DFT results

We ran DFT-LDA on the monoclinic zirconia (001) surface (film thickness 7.8 Å) (remark: doubtful: it includes the strain energy of another functional's geometry) and found that its surface energy per unit area is 1.98 J m⁻². In experiments on ZrO2 (monoclinic, P21/c), the mean surface energy is 1.9 J/m² (surface enthalpy, derived from experimental data).